Computed values

compound & symmetry & case & theory & best power factor with electrons, as a mean over directions, by a model fitted to full matrix elements [μW/(cm K²)] \\
\hline
trigonal ClI$_3$Pb$_3$Te & P$\bar{3}$m1 & carriers: electrons & a model fitted to full electron-phonon transport (PBEsol, on bands fitted to HSE06's, with spin-orbit coupling) & 2.4 \\
rhombohedral InO$_2$Rb & R$\bar{3}$m & carriers: electrons & a model fitted to full electron-phonon transport (PBEsol, on bands fitted to HSE06's) & 3.0 \\
CsCl-type TlBr & Pm-3m & carriers: electrons & a model fitted to full electron-phonon transport (PBEsol, on bands fitted to HSE06's, with spin-orbit coupling) & 2.1 \\
tetragonal AlRbTe$_2$ & I4/mcm & carriers: electrons & a model fitted to full electron-phonon transport (PBEsol, on bands fitted to HSE06's) & 4.4 \\